Task: estimate the r2SCAN+rVV10 result for a shorted capacitor of tetragonal (P4mm) BaTiO3 (001) between RuO2-ended SrRuO3(001) electrodes (17 cation planes thick, ending in BaO, at -1% biaxial strain, cubic perovskite SrRuO3 strained to fit the film, abrupt single-domain model, planes counted from the interface that the polarization points away from) (remark: not checked against measurements).
Answer: density of states at the Fermi level in cation plane 7 3e-07 per eV per cation, density of states at the Fermi level in cation plane 8 4.1e-07 per eV per cation, density of states at the Fermi level in cation plane 9 3.4e-08 per eV per cation, density of states at the Fermi level in cation plane 10 4e-06 per eV per cation, density of states at the Fermi level in cation plane 11 4.5e-07 per eV per cation and density of states at the Fermi level in cation plane 12 7.9e-05 per eV per cation